Simulation summary

Crystal & System & Theory & Remark & Result \\
\hline
amorphous InGaZnO$_4$ & O atom (neighbours Ga at 1.83 Å (which has 5 O), In at 2.08 Å (6 O), In at 2.25 Å (6 O)), pristine structure from quench run 3, 1 eV line broadening, absolute energy scale set by the measured peak of ZnO & LAK with a full core hole on r2SCAN geometries & such values missed their lab check; a learned potential made the glass & O K-edge onset energy (σ = 0.25 Mb) 531.20 eV; O K-edge XAS centroid (528–548 eV) 538.61 eV; energy position of peak 1 of 3 in the O K-edge X-ray absorption near-edge structure 533.8 eV; O K-edge XAS peak position (peak 2 of 3) 540.2 eV; O K-edge photoabsorption peak location (no. 3 of 3) 542.6 eV \\
In-Ga-Zn oxide (amorphous, 5:1:3 metal atomic ratio) & O atom (of a hydroxyl; neighbours Zn at 2.03 Å (which has 4 O), In at 2.36 Å (6 O), In at 2.39 Å (6 O); H at 0.969 Å; 0.97 Å from the defect) at interstitial H (charge +1; as a hydroxyl; nearest metals Zn at 2.4 Å, In at 2.7 Å, Ga at 2.8 Å, In at 2.8 Å and Zn at 3.0 Å), 1 eV line broadening, absolute energy scale set by the measured peak of ZnO & LAK with a full core hole on r2SCAN geometries & such values missed their lab check; a learned potential made the glass & O K-edge onset energy (σ = 0.25 Mb) 533.29 eV; O K-edge XAS centroid (528–548 eV) 538.80 eV; energy position of peak 1 of 2 in the O K-edge X-ray absorption near-edge structure 535.3 eV; O K-edge XAS peak position (peak 2 of 2) 540.0 eV \\
In-Ga-Zn oxide (amorphous, 2:1:1 metal atomic ratio) & O atom (neighbours Ga at 1.92 Å (which has 5 O), In at 2.02 Å (5 O), In at 2.03 Å (6 O); 3.75 Å from the defect) at an O vacancy (charge 0; the missing O was bonded to 2 In, 1 Ga and 1 Zn; nearest metals Zn at 1.4 Å, In at 2.3 Å, In at 2.4 Å, Ga at 2.4 Å and Zn at 3.5 Å), 1 eV line broadening, absolute energy scale set by the measured peak of ZnO & r2SCAN with a full core hole & such values missed their lab check; a learned potential made the glass; it may ionize in a larger cell & O K-edge onset energy (σ = 0.25 Mb) 531.86 eV; O K-edge XAS centroid (528–548 eV) 539.02 eV; energy position of peak 1 of 4 in the O K-edge X-ray absorption near-edge structure 534.4 eV; O K-edge XAS peak position (peak 2 of 4) 539.9 eV; O K-edge photoabsorption peak location (no. 3 of 4) 544.7 eV; oxygen K-edge absorption peak energy (4th of 4 peaks) 547.2 eV \\
In-Ga-Zn oxide (amorphous, 1:1:4 metal atomic ratio) & O atom (neighbours Zn at 1.95 Å (which has 4 O), Zn at 2.09 Å (4 O), Zn at 2.12 Å (5 O), In at 2.13 Å (5 O)), pristine structure from quench run 1, 1 eV line broadening, absolute energy scale set by the measured peak of ZnO & r2SCAN with half a core hole & such values missed their lab check; a learned potential made the glass & O K-edge onset energy (σ = 0.25 Mb) 531.30 eV; O K-edge XAS centroid (528–548 eV) 538.43 eV; O K-edge NEXAFS peak energy (sole peak) 537.0 eV \\
amorphous In$_2$O$_3$ & O atom (neighbours In at 2.06 Å (which has 5 O), In at 2.15 Å (6 O), In at 2.17 Å (5 O)), pristine structure from quench run 4, 1 eV line broadening, absolute energy scale set by the measured peak of ZnO & r2SCAN with a full core hole & such values missed their lab check; a learned potential made the glass & O K-edge onset energy (σ = 0.25 Mb) 530.65 eV; O K-edge XAS centroid (528–548 eV) 538.35 eV; energy position of peak 1 of 4 in the O K-edge X-ray absorption near-edge structure 532.6 eV; O K-edge XAS peak position (peak 2 of 4) 536.8 eV; O K-edge photoabsorption peak location (no. 3 of 4) 541.7 eV; oxygen K-edge absorption peak energy (4th of 4 peaks) 546.5 eV \\
amorphous Ga$_2$O$_3$ & O atom (of a hydroxyl; neighbours Ga at 1.94 Å (which has 5 O), Ga at 1.97 Å (5 O); H at 0.968 Å; 0.97 Å from the defect) at interstitial H (charge +1; as a hydroxyl; nearest metals Ga at 2.4 Å, Ga at 2.5 Å, Ga at 3.0 Å, Ga at 3.3 Å and Ga at 3.4 Å), 1 eV line broadening, absolute energy scale set by the measured peak of ZnO & r2SCAN with a full core hole & such values missed their lab check; a learned potential made the glass & O K-edge onset energy (σ = 0.25 Mb) 534.08 eV; O K-edge XAS centroid (528–548 eV) 539.54 eV; O K-edge NEXAFS peak energy (sole peak) 535.7 eV \\
amorphous oxide of In and Ga in the atomic ratio 1:1 & O atom (neighbours Ga at 1.83 Å (which has 4 O), Ga at 1.87 Å (4 O), In at 2.09 Å (5 O)), pristine structure from quench run 3, 1 eV line broadening, absolute energy scale set by the measured peak of ZnO & r2SCAN with a full core hole & such values missed their lab check; a learned potential made the glass & O K-edge onset energy (σ = 0.25 Mb) 532.74 eV; O K-edge XAS centroid (528–548 eV) 538.63 eV; energy position of peak 1 of 3 in the O K-edge X-ray absorption near-edge structure 535.1 eV; O K-edge XAS peak position (peak 2 of 3) 537.2 eV; O K-edge photoabsorption peak location (no. 3 of 3) 546.7 eV \\
In-Ga-Zn oxide (amorphous, 1:1:2 metal atomic ratio) & O atom (neighbours Zn at 1.84 Å (which has 3 O), Zn at 1.95 Å (4 O), Zn at 2.16 Å (5 O), In at 2.21 Å (6 O)), pristine structure from quench run 1, 1 eV line broadening, absolute energy scale set by the measured peak of ZnO & LAK with a full core hole on r2SCAN geometries & such values missed their lab check; a learned potential made the glass & O K-edge onset energy (σ = 0.25 Mb) 531.63 eV; O K-edge XAS centroid (528–548 eV) 538.63 eV; energy position of peak 1 of 3 in the O K-edge X-ray absorption near-edge structure 534.0 eV; O K-edge XAS peak position (peak 2 of 3) 538.0 eV; O K-edge photoabsorption peak location (no. 3 of 3) 544.0 eV \\